{"formula": "reaction of adsorbed Al(CH₃)₂ with adsorbed ZrCl₄ to adsorbed Al(CH₃)₂Cl and adsorbed ZrCl₃ on Al-terminated D0₂₃-ZrAl₃(110)", "xc": "harmonic transition-state theory on r2SCAN+rVV10//rev-vdW-DF2", "remark": "the same calculation in rev-vdW-DF2 missed its lab check on barriers", "log10 of the forward rate constant in s⁻¹ (200 °C, per site at unit coverages)": 2.6, "log10 of the forward rate constant in s⁻¹ (300 °C, per site at unit coverages)": 4.3, "log10 of the forward rate constant in s⁻¹ (400 °C, per site at unit coverages)": 5.6, "log10 of the backward rate constant in s⁻¹ (300 °C, per site at unit coverages)": 8.5}
{"formula": "near-interface O_C in SiO₂/4H-SiC (polar faces)", "case": "in 4H-SiC, 0.5 Å from Si-face SiO₂/4H-SiC(0001) interface 1, site coordinated by 4 Si", "xc": "TASK", "remark": "one site in one model; its depth differs with its charge; the same calculation in HSE06 missed its lab check", "transition level above valence band of 4H-SiC (+2/+1) [eV]": 1.26, "transition level above valence band of 4H-SiC (+1/0) [eV]": 1.85}
{"formula": "AlAs (aluminum arsenide)", "sg": "F4̄3m, cubic", "case": "primary As recoil, primary knock-on atom with 4 bonds to Al, directed along [0.32 -0.48 1], 26° from head-on with a bonded neighbor, aimed 1.1 Å wide of the Al atom 2.2 Å ahead, 144-atom system at 0 K", "xc": "r2SCAN molecular dynamics", "greatest kinetic energy of any other atom (after a recoil of 6.91 eV) [eV]": 2.3, "greatest kinetic energy of any other atom (after a recoil of 8.29 eV) [eV]": 2.7, "greatest kinetic energy of any other atom (after a recoil of 9.95 eV) [eV]": 3.2, "greatest kinetic energy of any other atom (after a recoil of 11.9 eV) [eV]": 3.9, "greatest kinetic energy of any other atom (after a recoil of 14.3 eV) [eV]": 4.7, "greatest kinetic energy of any other atom (after a recoil of 17.2 eV) [eV]": 5.6}
{"formula": "amorphous In-Ga-Zn-O (In:Ga:Zn = 3:2:1)", "case": "Ga atom (neighbours O at 1.84, 1.85 and 1.93 Å; H at 1.57 Å; nearest metal In at 2.98 Å; 1.57 Å from the defect) at an O vacancy holding one H (charge +1; as H on metal; the missing O was bonded to 1 In and 2 Ga; nearest metals Ga at 1.7 Å, Ga at 2.1 Å, In at 2.5 Å, Ga at 3.0 Å and Zn at 3.6 Å)", "xc": "DFT-r2SCAN", "remark": "such values missed their lab check; a learned potential made the glass", "quadrupole coupling C_Q of ⁷¹Ga [MHz]": 24.6, "field-gradient asymmetry η": 0.16}
{"formula": "gas-phase dissociative ionization e⁻ + InCl(OtBu) → In(OtBu) + Cl⁺ + 2 e⁻", "xc": "CCSD(T)//ωB97X-D3(BJ)", "remark": "not checked against measurements", "thermochemical threshold energy at 0 K [eV]": 14.86}
{"formula": "gaseous CoCp(CO)(thf)", "case": "name: carbonyl(cyclopentadienyl)(tetrahydrofuran)cobalt", "xc": "ωB97M-V without VV10//ωB97X-D3(BJ)", "remark": "a ground state's spin is unsure", "dipole moment [D]": 5.53}
{"formula": "reaction Ni(CH2CHCH2)(Cp)* → Ni(cyclo[CCHCHCHCH])(CH2CHCH2)* + H* on Si-terminated NiSi2(111) precovered with 5.2 CH2CHCH2 per nm²", "case": "periodic surface cell of 1.15 square nanometres", "xc": "r2SCAN+rVV10//rev-vdW-DF2", "remark": "the same calculation in rev-vdW-DF2 missed its lab check on clean surfaces' barriers; the surface itself rearranges; the layer rearranges into a lower form than its reference; the layer has a lower arrangement that the search missed; the saddle has no imaginary mode on a rigid slab; counts from the reactant's rearranged layer; the search may have missed a lower arrangement of the layer; a lower path may have been missed", "activation barrier from the adsorbed reactant [eV]": 2.65}
{"formula": "β-Si₃N₄(0001) surface with 6.0 F atoms and 6.0 NH groups per nm²", "case": "etch step (*N)SiF3 + HF(g) + HF(g) → *NH + HF(g) + SiF4(g) (HF breaking the last Si-N back bond, with a second HF as the proton's relay; once the site has reacted with 2 HF), lateral cell size: 1.50 nm²", "xc": "transition-state theory on HSE06-D3(BJ)//r2SCAN+rVV10", "remark": "r2SCAN+rVV10 missed its lab check on barriers", "log10 of the rate constant of crossing the barrier in s⁻¹ (from the adsorbed state, 25 °C)": -11.2, "log10 of the rate constant of crossing the barrier in s⁻¹ (from the adsorbed state, 250 °C)": -1.9, "log10 of the rate constant of crossing the barrier in s⁻¹ (from the adsorbed state, 600 °C)": 3.0}
{"formula": "TaN(100) (cubic, clean, distorted)", "case": "Cl atom (bonded to W, and to Ta of the surface; Cl-W 2.43 Å, Cl-surface Ta 2.41 Å; one of 2 alike) of intact adsorbed WCl5, at a coverage of 0.65/nm²", "xc": "RPBE ΔSCF on r2SCAN+rVV10 geometries", "remark": "not checked against measurements; the thin slab distorts; the surface is metastable, as it has a lower form; the slab is probably too thin, so it may be 0.4 eV off", "core-level Cl 2p3/2 binding-energy shift (relative to Cl bonded to H in gaseous HCl, after adding the adsorbate-free surface's work function) [eV]": -4.70}
{"formula": "amorphous indium-gallium oxide (1:5 In:Ga)", "case": "O atom (bonded to 1 In and 2 Ga; 3.80 Å from the defect) at an O vacancy (charge +2; the missing O was bonded to 1 In and 2 Ga; nearest metals Ga at 2.2 Å, In at 2.3 Å, Ga at 2.7 Å, Ga at 2.9 Å and Ga at 3.3 Å)", "xc": "HSE06 on r2SCAN geometries", "remark": "such values missed their lab check; a learned potential made the glass", "quadrupole coupling C_Q of ¹⁷O [MHz]": 6.58}
{"formula": "amorphous In-Ga-Zn-O (In:Ga:Zn = 2:3:1)", "case": "O atom (bonded to 1 In and 2 Ga; 2.71 Å from the defect) at interstitial H (charge +1; as a hydroxyl; nearest metals Ga at 2.4 Å, Ga at 2.6 Å, In at 2.7 Å, Ga at 2.8 Å and Ga at 3.0 Å)", "xc": "DFT-r2SCAN", "remark": "such values missed their lab check; a learned potential made the glass", "quadrupole coupling C_Q of ¹⁷O [MHz]": 4.03, "field-gradient asymmetry η": 0.54}
{"formula": "reaction cyclo[CH2CH2CH2CHCHCH]* → chd* + H* on Al/Ru-terminated RuAl(110)", "case": "chd: 1,3-cyclohexadiene", "xc": "rev-vdW-DF2", "remark": "not checked against measurements", "reaction energy (each species adsorbed separately) [eV]": -0.37}
{"formula": "the reaction SiH3Cl* → SiH3* + Cl* on Si-terminated tetragonal WSi2(112) precovered with 9.6 CO per nm²", "case": "1.24 nm² cell", "xc": "rev-vdW-DF2", "remark": "this method missed its lab check on clean surfaces' barriers; the surface itself rearranges; the layer rearranges into a lower form than its reference; an adsorbed state may be short-lived; the layer has a lower arrangement that the search missed; counts from the reactant's rearranged layer; the top may be too high, as its layer is in a higher form than the reactant's; the search may have missed a lower arrangement of the layer; may include a further rebuilding of the surface; the layer is metastable", "activation barrier from the adsorbed reactant [eV]": 1.41}
{"formula": "TiC (titanium carbide)", "sg": "Fm3̄m, cubic", "case": "cadmium diffusion by exchange with a vacancy, replacing titanium, with a titanium-site vacancy as its partner", "xc": "RPBE on r2SCAN geometries", "remark": "not checked against measurements", "solute-vacancy binding energy (positive if they attract) [eV]": 2.60}
{"formula": "O vacancy near the interface of m-ZrO₂(001) on a-SiO₂", "case": "1.8 Å into monoclinic ZrO₂ from interface 2, site bonded to 3 Zr", "xc": "TASK", "remark": "one site in one model; the same calculation in HSE06 missed its lab check", "effective correlation energy U (charge 0) [eV]": 0.95, "effective correlation energy U (charge -1) [eV]": 0.02}
{"formula": "low-cristobalite SiO₂(101) (single-silanol coverage: 4.9 nm⁻²)", "case": "band of the rock of CH3 bonded to C (mixed with the C-C stretch of CH3 bonded to C; the 4th highest in wavenumber of 5 such; 2 modes per cell) at the reacting site after the step O-HfCl3* + tBuOH → O-HfCl2(OtBu)* + HCl (earlier: HfCl4 binds at O-H and loses Cl as HCl), slab model with a cell area of 1.6 nm²", "xc": "rev-vdW-DF2", "remark": "not checked against measurements; the product may have lower forms", "infrared intensity (per cell, field normal to the surface) [km/mol]": 11}